First-principles data

| Crystal | Theory | Shortest C–Ru bond length between adsorbate and surface [Å] | Shortest O–Ru bond length between adsorbate and surface [Å] | Intra-adsorbate C–C bond length [Å] | C–O bond length in the adsorbate [Å] |
|---|---|---|---|---|---|
| Ru(0001) with adsorbed CH3C(CH3)O | rev-vdW-DF2 | 2.15 | 2.17 | 1.52 | 1.42 |